tetragonal Mg₂Ir₃PtSi₄ (space group P-4m2, #115) by r²SCAN => energy of formation -0.70 eV/atom
C12H8Cl2CoN4 (space group Fdd2) by r²SCAN+rVV10 => energy of formation -0.04 eV/atom
Pt2TiAl (space group Pmmn) by r²SCAN => energy of formation -1.05 eV/atom
cubic ZrCo₄Ga (space group F-43m, #216) by r²SCAN => energy of formation -0.20 eV/atom